Computed values

Task: estimate the DFT (r2SCAN) result for Ru on Hf's site in monoclinic HfO2 (P21/c) (charge -2).
Answer: Bader charge of one Hf atom 3.8 Å from the defect center 2.64 e and Bader charge of one Hf atom 3.9 Å from the defect center 2.61 e